{"formula": "reaction Ru(CH2CHCH2)2(cod)* → Ru(CH2CHCH2)(CH2CHCH)(cod)* + H* on Ru(0001) precovered with 7.5 CO per nm²", "case": "1.59 nm² cell, cod: 1,5-cyclooctadiene", "xc": "harmonic transition-state theory on r²SCAN+rVV10//rev-vdW-DF2", "remark": "the same calculation in rev-vdW-DF2 missed its lab check on clean surfaces' barriers; any barrier to entering the layer is left out; may be too fast, as any rise to the separated fragments isn't counted", "log10 of the probability of reaction per impinging gas molecule at 300 °C, provided the layer does not block it": 0.0}